crystal; case; theory; remark; common logarithm of the reaction probability per surface collision from the gas phase at 300 °C, layer blocking not included
reaction N2H4* → 2 NH2* on Mo(110) precovered with 1.7 PhEt per nm²; 1.75 nm² cell, PhEt: ethylbenzene; harmonic transition-state theory on RPBE//rev-vdW-DF2; "the search may have missed a lower arrangement of the layer; any barrier to entering the layer is left out"; -3.3